Calculated properties

compound	space group	case	theory	effective mass of electrons [mₑ]
trigonal Ga3PAs2	P3m1	at 2 GPa	DFT-PBE	0.17
SrPbHf2S6	Amm2	-	DFT-r2SCAN	0.43
LaSnScTiO6	F-43m	on the lattice of LaSnAlTiO6	DFT-PBE	0.81
cubic VCoSi	F-43m	-	DFT-r2SCAN	0.38